DFT results

formula; symmetry; functional; result
tetragonal AlBa2O3F; P4/nmm; r2SCAN shifted to the HSE06 gap; "long-wavelength index of refraction 1.82; optical dielectric constant 3.31; refractive index at a wavelength of 589 nm 1.84; optical anisotropy Δn in the long-wavelength limit 0.013; birefringence at a wavelength of 589 nm 0.015; Abbe number (ν_d) 51"
trigonal AmFr2F6; P-3m1; r2SCAN shifted to the HSE06 gap; "long-wavelength index of refraction 1.56; optical dielectric constant 2.45; refractive index at a wavelength of 589 nm 1.58; optical anisotropy Δn in the long-wavelength limit 0.035; birefringence at a wavelength of 589 nm 0.037; Abbe number (ν_d) 64"
Cs2CuNbS4; Fddd; r2SCAN+rVV10 shifted to the HSE06 gap; "long-wavelength index of refraction 2.15; optical dielectric constant 4.61; refractive index at a wavelength of 589 nm 2.27; optical anisotropy Δn in the long-wavelength limit 0.212; birefringence at a wavelength of 589 nm 0.266; Abbe number (ν_d) 12"
rhombohedral CaHgC2O6; R-3; r2SCAN shifted to the HSE06 gap; "long-wavelength index of refraction 1.77; optical dielectric constant 3.14; refractive index at a wavelength of 589 nm 1.80; optical anisotropy Δn in the long-wavelength limit 0.206; birefringence at a wavelength of 589 nm 0.223; Abbe number (ν_d) 35"
C12H12Br3N2Sb; P-1; r2SCAN+rVV10 shifted to the HSE06 gap; "long-wavelength index of refraction 1.92; optical dielectric constant 3.69; refractive index at a wavelength of 589 nm 2.00; optical anisotropy Δn in the long-wavelength limit 0.209; birefringence at a wavelength of 589 nm 0.230; Abbe number (ν_d) 16"
MgZrIrAl; F-43m; r2SCAN shifted to the HSE06 gap; "long-wavelength index of refraction 4.07; optical dielectric constant 16.6; refractive index at a wavelength of 589 nm 5.57; photon energy hν at the 1 per micron onset of direct absorption 2.07 eV; calculated absorption onset relative to the band gap 0.64 eV; photon energy hν at the 10 per micron onset of direct absorption 2.21 eV"
Ge4SiS6; Cc; r2SCAN+rVV10 shifted to the HSE06 gap; "long-wavelength index of refraction 2.78; optical dielectric constant 7.71; refractive index at a wavelength of 589 nm 3.14; optical anisotropy Δn in the long-wavelength limit 0.136; birefringence at a wavelength of 589 nm 0.146; photon energy hν at the 1 per micron onset of direct absorption 2.37 eV"
orthorhombic Mn3MgSe4; Pmn21; r2SCAN+rVV10 shifted to the HSE06 gap; "long-wavelength index of refraction 2.31; optical dielectric constant 5.34; refractive index at a wavelength of 589 nm 2.45; optical anisotropy Δn in the long-wavelength limit 0.025; birefringence at a wavelength of 589 nm 0.036; Abbe number (ν_d) 12"